{"compound": "zinc- and hafnium-codoped wurtzite GaN, with 25% and 25% of cation sites occupied, respectively", "system": "zero stress, one Ga24Zn12Hf12N48 special quasirandom structure (SQS)", "method": "r²SCAN", "remark": "not checked against measurements", "static k value perpendicular to the c-axis at fixed strain": 11.26, "static dielectric constant parallel to c at constant strain, ε∥^S": 15.47}